Q: What does r2SCAN give for the (100) surface of K2PO3F [Pnma] (ending in K over F, from the bulk band edges)?
A: The VBM depth below vacuum is 4.80 eV.

Task: estimate the HSE06 result for spinel Sc2MgSe4(111) surface [Fd-3m] (terminated by half a plane of Sc over Mg, from the bulk band edges).
Answer: VBM depth below vacuum 5.70 eV

Task: estimate the HSE06 result for orthorhombic GeF2(211) surface [Pnma] (terminated by half a plane of F over F, half a plane of Ge, half a plane of F and F, from the bulk band edges).
Answer: VBM depth below vacuum 8.06 eV

Q: What does HSE06 give for the (101) surface of Ag2GaBSe4 [I-4] (ending in Se over B, from the bulk band edges)?
A: The VBM depth below vacuum is 6.18 eV.

Q: What does r2SCAN+rVV10 give for orthorhombic InLaBa2Te5(010) surface [Cmc2_1] (terminated by LaTe over Te, from the bulk band edges)?
A: The VBM depth below vacuum is 4.97 eV.

Q: What does r2SCAN+U+rVV10 give for orthorhombic C3H9Cl3MnN2O2(100) surface [Pca2_1] (terminated by H over H, from the bulk band edges)?
A: The VBM depth below vacuum is 5.76 eV.

Q: What does HSE06 give for monoclinic PrKSiS4(10-4) surface [P2_1] (terminated by K (out of K2Pr2Si2) over S, half a plane of K2Pr2Si2, 2 S, S, S, S, 2 S, KPr2Si2 (out of K2Pr2Si2) and 2 S, from the bulk band edges) (remark: 4f levels left out)?
A: The VBM depth below vacuum is 4.66 eV.

Q: What does HSE06 give for cubic ZrSr6O8(210) surface [Fm-3m] (terminated by O over 2 Sr (out of Sr2ZrO2) and O, from the bulk band edges)?
A: The VBM depth below vacuum is 4.81 eV.

Task: estimate the r2SCAN+rVV10 result for monoclinic HgCs2I4(10-1) surface [P2_1/m] (terminated by Cs over I, from the bulk band edges).
Answer: VBM depth below vacuum 5.34 eV

Task: estimate the r2SCAN result for tetragonal NbTaCu6S8(110) surface [P-4m2] (terminated by half a plane of Cu over 4 S, from the bulk band edges).
Answer: VBM depth below vacuum 4.76 eV

Task: estimate the HSE06 result for monoclinic K4P2S6·4H2O(001) surface [P2_1/c] (terminated by O (out of SO) over S (out of SO) and 2 H, from the bulk band edges).
Answer: VBM depth below vacuum 5.57 eV

Q: What does HSE06 give for trigonal Nb2CoBa3O9(10-11) surface [P-3m1] (terminated by half a plane of CoO2 over BaO, from the bulk band edges)?
A: The VBM depth below vacuum is 5.60 eV.

Task: estimate the HSE06 result for hexagonal BaZnCO3F2(0001) surface [P6_3/m] (terminated by F over Ba, from the bulk band edges).
Answer: VBM depth below vacuum 7.07 eV

Q: What does HSE06 give for cubic CoF2(331) surface [Fm-3m] (terminated by half a plane of F over half a plane of Co, half a plane of F and F, from the bulk band edges)?
A: The VBM depth below vacuum is 7.77 eV.

Task: estimate the r2SCAN result for tetragonal Ni4Ti3Sb4(101) surface [I-42m] (terminated by half a plane of Sb over Ni, from the bulk band edges).
Answer: VBM depth below vacuum 4.69 eV

Q: What does HSE06 give for monoclinic SnTe2S6(40-1) surface [C2/m] (terminated by S over Te, from the bulk band edges)?
A: The VBM depth below vacuum is 6.00 eV.

Task: estimate the r2SCAN result for cubic Ca2NF(100) surface [Fd-3m] (terminated by Ca over NF, from the bulk band edges).
Answer: VBM depth below vacuum 2.99 eV

Task: estimate the HSE06 result for monoclinic Mn2LiO4(110) surface [C2/m] (terminated by Mn over Li, from the bulk band edges).
Answer: VBM depth below vacuum 3.32 eV

Q: What does r2SCAN give for cubic ZrSrO3(210) surface (terminated by half a plane of SrO over ZrO2, from the bulk band edges)?
A: The VBM depth below vacuum is 4.74 eV.

Task: estimate the HSE06 result for orthorhombic Ba2Ge2Te5(001) surface [Pna2_1] (terminated by half a plane of Te over Te and Ge, from the bulk band edges).
Answer: VBM depth below vacuum 5.83 eV

Task: estimate the r2SCAN result for the (110) surface of Cd2GeSiP4 [I-4] (ending in P over CdSi, from the bulk band edges).
Answer: VBM depth below vacuum 5.51 eV

Q: What does HSE06 give for monoclinic Fe2BaSe3(100) surface [Pm] (terminated by Se over Ba, Se and 2 Fe, from the bulk band edges)?
A: The VBM depth below vacuum is 5.29 eV.

Task: estimate the HSE06 result for orthorhombic PdCuBiS3(100) surface [P2_12_12_1] (terminated by Bi over half a plane of S, Bi, Cu, 2 Pd, Cu and 6 S, from the bulk band edges).
Answer: VBM depth below vacuum 4.42 eV

Task: estimate the r2SCAN+U result for monoclinic Ta2NiMg2O8(100) surface [C2/c] (terminated by half a plane of Ni over O, from the bulk band edges).
Answer: VBM depth below vacuum 6.16 eV